Computed values

We ran r²SCAN+rVV10 on the (11-20) surface of BiSbAsTe3SI (space group R3m) and found that its specific surface energy is 0.43 J/m2.

We ran HSE06 hybrid DFT on tetragonal Cd₂PCl (space group I4̄2d) and found that its theoretical minimum vertical gap between the valence and conduction bands is 2.03 eV.

When cubic nitrosonium hexafluorophosphate (space group I2₁3) is calculated with HSE06 hybrid DFT, the theoretical band gap Eg is 4.75 eV.

We ran HSE06 hybrid DFT on tetragonal iron trialuminide (space group P4₂/mnm) and found that its κL along a at 300 K (HSE06, BTE) is 11.06 W/mK, its HSE06 phonon thermal conductivity in the b direction at 300 K from Boltzmann transport theory is 11.06 W/mK, its lattice thermal conductivity along the c axis at 300 K (BTE, HSE06) is 8.92 W/mK, its phonon mean free path at 50% cumulative lattice thermal conductivity at 300 K (BTE, HSE06) is 51.4 nm, its average isotopically pure lattice thermal conductivity at 300 K (BTE, HSE06) is 10.37 W/mK and its four-phonon scattering fraction for heat-carrying phonons at 300 K (BTE, HSE06) is 3.3 %. Experimentally, FeAl3 (C2/m) has a thermal conductivity of 7.95 W/(m K) (thin reaction layer between steel and cast Al).

When Nb2SiTe4 (space group P-1) (temperature: 300) is calculated with Boltzmann equation in PET-OMAD, on a structure that the potential relaxed and DFT didn't, the average phonon thermal conductivity at 300 K from Boltzmann transport with an ML potential is 9.87 W/mK, the largest principal value of the lattice thermal conductivity tensor at 300 K (machine learning interatomic potential, phonon BTE) is 14.32 W/mK, the LTC in the most thermally resistive direction at 300 K from the phonon Boltzmann equation with MLIP force constants is 1.56 W/mK, the max-to-min anisotropy ratio of the phonon thermal conductivity at 300 K from BTE calculations with a machine-learned force field is 9.16, the average isotopically pure lattice thermal conductivity at 300 K (BTE, machine-learning potential) is 10.05 W/mK and the phonon ⟨Γ/ω⟩ at 300 K (MLIP, BTE) is 1.03 %.

When monoclinic BeZn₃Al₄Sb₄Te₄ (space group Pm) is calculated with r²SCAN+rVV10, the energy relative to competing phases is 38 meV atom⁻¹ and the energy of cohesion is 3.16 eV atom⁻¹.

We ran r²SCAN+U on rhombohedral NiSi(BO₃)₂ (space group R3̄) and found that its elastic shear modulus is 126 GPa and its E is 314 GPa.

When tetragonal GaSnNbO₆ (gallium tin niobium oxide) (space group I4̄) is calculated with r2SCAN meta-GGA, the ρ_calc is 6.17 g/cc, the energy relative to competing phases is 43 meV atom⁻¹ and the energy of cohesion is 5.58 eV atom⁻¹.

We ran DFT (PBEsol) on hexagonal ordered PdSb₀.₂₅As₀.₇₅ (space group P6̄m2) and found that its net magnetic moment μ is 0.00 μ_B/atom.

When a (210)-oriented surface of orthorhombic MnCoGe (manganese cobalt germanide) (space group Pnma) is calculated with r2SCAN meta-GGA, the specific surface energy is 1.63 J/m2.

We ran HSE06 hybrid DFT on rhombohedral AlSi₇C₇N (space group R3m) and found that its theoretical band gap Eg is 1.66 eV.

When LiZnSc7Ge4Mo12S42 (space group P3) is calculated with r2SCAN meta-GGA, the volume per atom is 21.1 A^3/atom.

When trigonal ordered Rb₀.₇₅K₀.₂₅BaTiNbO₆ (space group P3m1) is calculated with r2SCAN meta-GGA (remark: without LO-TO splitting), the highest-frequency Γ mode without LO–TO splitting is 856 1/cm.

We ran G₀W₀@r²SCAN, with spin-orbit coupling where it matters, averaged at 300 K on orthorhombic Cd₃Ga₂As₂Se₂S (space group Imm2) (start: r²SCAN, carriers: electrons) and found that its average electron effective mass (G0W0) is 0.09 m_0.

We ran r²SCAN+rVV10 on cubic Ag₃Ge₂Si₃P₆ (space group I4̄3m) and found that its theoretical band gap Eg is 0.62 eV.

When schafarzikite-type zinc antimonite is calculated with HSE06 hybrid DFT, the theoretical band gap Eg is 3.70 eV.